crystal	space group	case	theory	work function φ [eV]
YAu3 intermetallic	Cmcm	(130)-oriented surface	DFT-r2SCAN	4.16
zirconium tungsten carbide (ZrWC2)	R-3m	(10-14)-oriented surface	DFT-r2SCAN	3.40
LaGeSe	P4/nmm	(110)-oriented surface	DFT-r2SCAN	3.23
Zr3AlGe2Si3	Cmcm	(001)-oriented surface	DFT-r2SCAN	4.25
CoPt2Al2 intermetallic	I4/mmm	(001)-oriented surface, without spin polarization	DFT-PBEsol	5.45
Zr5Pt2In4 intermetallic	Pbam	(011)-oriented surface	DFT-r2SCAN	3.82
Ca4Cu3Ga	Pmc21	(010) surface	DFT-r2SCAN	2.93
Co5Pt4 intermetallic	Cmcm	(001)-oriented surface	DFT-r2SCAN	5.00
YIrAl intermetallic	Pnma	(100)-oriented surface	DFT-r2SCAN	2.84
hafnium cobalt silicide (HfCoSi)	Pnma	(112)-oriented surface	DFT-r2SCAN	4.19
cesium zirconium telluride (CsZr8Te9)	P-6m2	(0001)-oriented surface	DFT-r2SCAN	1.83
LiBaPt intermetallic	P4/nmm	(001)-oriented surface	r²SCAN+rVV10	2.35
BaSrIr intermetallic	R-3m	(01-12)-oriented surface	r²SCAN+rVV10	2.38
LiTi2TaN4	Pmma	(001) surface	DFT-r2SCAN	3.09
scandium germanide (ScGe2)	Cmcm	(041)-oriented surface	DFT-r2SCAN	4.49
NiPd2Pt2 intermetallic	P4/mmm	(102)-oriented surface	DFT-r2SCAN	4.92